Calculated properties

neutral Kr atom interacting with a neutral Sb atom in vacuum, lowest electronic state found, head-on collision, vs. center-of-mass energy
functional: scalar-relativistic r2SCAN
remark: not checked against measurements
closest-approach distance at 1 eV: 2.755 Å
closest-approach distance at 3 eV: 2.267 Å
closest-approach distance at 10 eV: 1.861 Å
closest-approach distance at 30 eV: 1.547 Å
closest-approach distance at 100 eV: 1.212 Å
closest-approach distance at 300 eV: 0.936 Å

a-HfO2 slab with 6.7 surface OH per nm², reaction OH* + BuCCH → C6H9* + H2O (BuCCH = 1-hexyne), 1.19 nm² surface unit cell, gas-phase pressure of 10 Pa
functional: transition-state theory on r2SCAN+rVV10
remark: not checked against measurements; one patch of a glass that a learned potential made
Arrhenius-form activation energy for release of the gaseous product from the surface at 250 °C: 0.84 eV
lg(A/s⁻¹), desorption of the gaseous product, T = 250 °C: 16.6
log10 of the rate coefficient for desorption of the gaseous product in s⁻¹ at 250 °C: 8.5

reaction CCHCHCHC* → CHCHC* + CHC* on Al-terminated γ-TiAl(110)
functional: harmonic transition-state theory on r2SCAN+rVV10//rev-vdW-DF2
remark: the same calculation in rev-vdW-DF2 missed its lab check on barriers; a much lower path may exist; the slab's lower magnetic state isn't used
log10(k1/s⁻¹), forward step, T = 200 °C: -3.0
log10(k1/s⁻¹), forward step, T = 300 °C: -0.3
log10(k1/s⁻¹), forward step, T = 400 °C: 1.6
log10(k_rev/s⁻¹) at 300 °C, per site at unit coverages: 3.0

orthorhombic Hf0.5Zr0.5O2 between TiN(111) electrodes with 5.6 more O per nm², Zr atom (bonded to 7 O at 2.05 to 2.48 Å; 3.4 Å from the defect's centre; 5.4 Å into the orthorhombic Hf0.5Zr0.5O2 from the electrode's outer plane that the polarization points towards) at La on Hf's site (2.8 Å into the orthorhombic Hf0.5Zr0.5O2 from the electrode's outer plane that the polarization points towards) in a stack
functional: r2SCAN
remark: one small model of the interface; the oxide has a head-to-head domain wall
net atomic charge of Zr from Bader analysis of the ground state: 2.42 e

the reaction Ir(CH2CHCH2)2(CH2CHCH)* → Ir(CH2CHCH2)2* + CH2CHCH* on Al/Ir-terminated IrAl(110)
functional: harmonic transition-state theory on r2SCAN+rVV10//rev-vdW-DF2
remark: the same calculation in rev-vdW-DF2 missed its lab check on barriers; a bond is so stretched that an adsorbate may be little more than its pieces
log10(k_rev/s⁻¹) at 300 °C, per site at unit coverages: 7.0

anatase TiO2 with 2 P for Ti and 2 N for O in 8 formula units, lowest arrangement found, stress-free, space group P21, the ideal anatase cell's axes a ≤ b
functional: r2SCAN+rVV10
remark: not checked against measurements
a-axis length: 3.721 Å
unit-cell edge length b: 3.721 Å
cell parameter along the c axis: 9.881 Å
Vf.u.: 33.98 Å³
maximum lattice angle deviation from 90°: 4.4 degrees

clean C54-TiSi2(001) surface, MoO2Cl2 adsorbed, 1.57 nm² periodic slab model
functional: transition-state theory on rev-vdW-DF2//r2SCAN+rVV10
remark: not checked against measurements; the slab has a lower form
molecular desorption activation energy from the local Arrhenius slope at 250 °C: 5.10 eV
log10 of the rate coefficient for molecular desorption in s⁻¹ at 150 °C: -41.7
log10 of the rate coefficient for molecular desorption in s⁻¹ at 250 °C: -30.1
log10 of the rate coefficient for molecular desorption in s⁻¹ at 350 °C: -22.2
log10 of the rate coefficient for molecular desorption in s⁻¹ at 450 °C: -16.6

diamond cubic silicon, interstitial Fe atom (Fe_{i}), charge state +1, 3 unpaired electrons, free-carrier scattering neglected, defect concentration 1 × 10²⁰ cm⁻³
functional: HSE06 (partly with r2SCAN force constants) + T-matrix and Boltzmann transport
remark: the same calculation in r2SCAN missed its lab check on dopants that give free carriers; leaves out scattering by the defect's spin or reorientation; rough, as its electronic state depends on the k-points
lattice thermal conductivity at 300 K with defect scattering from force-constant changes only (defect mass neglected): 120 W m-1 K-1

amorphous InGaZnO4 of low density (5.53 g/cm³), O atom (bonded to 4 Zn; to 5 Zn without the defect; 3.59 Å from the defect) at an O vacancy holding one H (charge +1; as H on metal; the missing O was bonded to 1 In, 2 Ga and 1 Zn; nearest metals Ga at 1.7 Å, In at 2.5 Å, Ga at 2.6 Å, Zn at 2.7 Å and Ga at 3.4 Å)
functional: HSE06 on r2SCAN geometries
remark: such values missed their lab check; a learned potential made the glass
oxygen-17 quadrupolar coupling C_Q: 2.27 MHz

hexagonal La2O3 [P-3m1], interstitial H next to interstitial H, in its lowest form at each charge
functional: r2SCAN
remark: not checked against measurements
charge-state transition level (+2/0) referenced to the VBM: 2.26 eV
pressure coefficient of the (+2/0) charge transition level with respect to the valence band edge: -48 meV/GPa
pressure coefficient of the depth of the (+2/0) charge transition level below the conduction band edge: 50 meV/GPa

dissociation of C2H2O4 into H⁺ and C2HO4⁻ in aqueous solution, ligand, in any protonation state: oxalate
functional: LC-ωPBE-D3(BJ)/SMD//B3LYP-D4 with no outer waters and a literature proton hydration energy
remark: the same calculation in ωB97M-V/SMD missed its lab check; the method's mean absolute error on like measurements is 3.8 log units
pK_a at 25 °C: 0.3

the gas-phase silylation MoBr4 + Si2H6 → Mo(SiH3)Br3 + SiH3Br
functional: r2SCAN-D4 on a saddle from the learned potential OrbMol-v2
remark: not checked against measurements; DFT didn't confirm this saddle
transition-state electronic energy relative to the separated reactants (triplet path): 90.0 kJ/mol

TiSi2(001) (C54, bare) vs. SiO2 (amorphous, 4.1 OH/nm²), initial uptake of tricarbonyl(trimethylenemethane)ruthenium after the inhibitor (dimethylamino)trimethylsilane (100 Pa; a layer with a one-molecule gap in each cell wherever it stays), precursor pressure at the surface 10 Pa
functional: transition-state theory on optB88-vdW//r2SCAN+rVV10 (no better than guessing on published processes)
remark: r2SCAN+rVV10 missed its lab check on sticking probabilities; first steps on ideal surfaces, not a film's selectivity; one patch of a glass that a learned potential made; the limits are for a further step that takes 1 s or no time; the reference surface relaxed to a lower form; the slab has a lower form; this approach missed its lab check on selectivity; uptake on SiO2 is rough; uptake on TiSi2(001) is rough
lower-bound log₁₀ uptake-rate ratio, TiSi2(001)/SiO2, at 250 °C: 13.7
upper bound on log10(r_TiSi2(001)/r_SiO2) at 250 °C: 15.8

alpha-quartz silica, C-Al pair (C_{Si}–Al_{Si}), charge -1, C1 symmetry, local vibrational mode: the highest of 5, mainly a stretch of O-C
functional: PBEsol at r2SCAN's lattice
remark: its lab check passed, but had no case like this; may lie within the host's longitudinal optical band
harmonic wavenumber ν̃: 1252 cm^-1

the gas-phase dissociation SiHMe⁺ → SiH + CH3⁺
functional: ωB97M-V//ωB97X-D3(BJ)
remark: not checked against measurements
dissociation energy at 0 K: 4.63 eV

wurtzite Ga0.685Sc0.315N, 180° domain wall, (10-10) wall plane, IDB*-type inversion domain wall (zigzag), one random occupation of a 216-site cell
functional: HSE06 on r2SCAN+rVV10 geometries
remark: not checked against measurements
domain wall energy: 195 mJ/m²
average domain wall migration barrier per unit area for a one-step advance of a flat wall: 344 mJ/m²

sinoite (disilicon dinitride oxide), H-N pair (H_{i}–N_{O}), charge -1, spin 1/2, about Cs symmetry, nucleus: Si with 1 O at 1.63 Å and 3 N at 1.71 to 1.73 Å, 3.02 Å from the atom with the most spin, mean of 2 alike
functional: HSE06
remark: this charge is never the stable one; the isotropic part lacks core polarization
weakest principal silicon-29 hyperfine coupling: -49.9 MHz
intermediate-magnitude principal value of the ²⁹Si hyperfine tensor: -50.2 MHz
²⁹Si principal hyperfine coupling constant of largest magnitude: -56.9 MHz

the reaction (CH3)3CNH2* → CH3C(CH3)CH3* + NH2* on Mo/N-terminated β-Mo2N(001)
functional: optB88-vdW//rev-vdW-DF2
remark: the same calculation in rev-vdW-DF2 missed its lab check
activation energy from the adsorbed reactant: 1.30 eV
transition-state energy referenced to the vapour-phase reactant: -0.38 eV

amorphous phase of In-Ga-Zn-O with 1:3:2 cation stoichiometry, O atom (bonded to 2 Ga and 1 Zn; 2.50 Å from the defect) at an O vacancy holding one H (charge -1; as H on metal; the missing O was bonded to 2 In, 1 Ga and 1 Zn; nearest metals In at 2.0 Å, In at 2.2 Å, Ga at 2.2 Å, Zn at 2.3 Å and Ga at 3.5 Å)
functional: HSE06 on r2SCAN geometries
remark: such values missed their lab check; a learned potential made the glass; metals trap two of the electrons, and in HSE06 such forms are almost never as stable as charge +1; the sign means little, as η is near 1
oxygen-17 quadrupolar coupling C_Q: 3.25 MHz

zinc-blende GaAs [F-43m], Ta on Ga's site, neutral, 2 unpaired electrons, 1e20 defects/cm³
functional: HSE06 (partly with r2SCAN force constants) + T-matrix and Boltzmann transport
remark: the same calculation in r2SCAN missed its lab check; leaves out scattering by the defect's spin or reorientation; from a small supercell, whose images affect the defect strongly
⟨τph-def⁻¹⟩ at 0.5 THz (IFC perturbation only): 0.025 ns⁻¹
⟨τph-def⁻¹⟩ at 1 THz (IFC perturbation only): 0.49 ns⁻¹
⟨τph-def⁻¹⟩ at 1.5 THz (IFC perturbation only): 3.7 ns⁻¹
⟨τph-def⁻¹⟩ at 2 THz (IFC perturbation only): 29 ns⁻¹
⟨τph-def⁻¹⟩ at 3 THz (IFC perturbation only): 21 ns⁻¹
⟨τph-def⁻¹⟩ at 4 THz (IFC perturbation only): 2.5 ns⁻¹

monoclinic Al7InN8 [Cm, monoclinic], interstitial Si atom (Si_{i}), ordered alloy, chemical potentials referenced to the elemental phases
functional: HSE06
remark: a lower state may be missing; the guest may have taken a host atom's site; not converged with the cell's size; not checked against measurements
formation energy with the Fermi level at midgap: 5.00 eV
defect charge state q (EF at midgap): 4 e
formation energy in the +4 charge state with the Fermi level at the valence band maximum: -4.10 eV

surface reaction CH2CHCCH_ads → CHCHCCH_ads + H_ads on single-crystal Mo(110)
functional: rev-vdW-DF2
remark: not checked against measurements
ΔE of reaction with adsorbates at infinite separation: -0.33 eV

the reaction Me-amd* → CH3NC(CH3)NCH2* + H* on Ru(0001), Me-amd: N,N'-dimethylacetamidinate
functional: r2SCAN+rVV10//rev-vdW-DF2
remark: the same calculation in rev-vdW-DF2 missed its lab check
activation energy from the adsorbed reactant: 0.48 eV

amorphous In-Zn oxide (In:Zn = 1:1), metal with the most spin at interstitial H (charge 0; with a neutral H atom or a hole on O)
functional: LAK on r2SCAN geometries
remark: a learned potential made the glass; the isotropic part lacks core polarization; such forms are almost never the stable ones; most sites ionize in HSE06
isotropic ⁶⁷Zn hyperfine coupling (mean over 10 sites where that is Zn): -42.0 MHz
isotropic ⁶⁷Zn hyperfine coupling (lowest of 10 sites where that is Zn): -63.0 MHz
isotropic ⁶⁷Zn hyperfine coupling (highest of 10 sites where that is Zn): -26.0 MHz
scatter (1σ) of the isotropic ⁶⁷Zn hyperfine coupling (over 10 sites where that is Zn): 14 MHz